Computed values

Crystal  Symmetry  Case  Method  Result
CsRbH2S2  Pm  (100) biaxial strain, ε = +1.5%  hybrid DFT (HSE06)  largest H–ligand distance in the first coordination shell 1.344 Å
C5H3ClN2O2  P1  under 2 GPa  r2SCAN+D3(BJ)  largest H–ligand distance in the first coordination shell 1.082 Å; relative volume change -9.843 %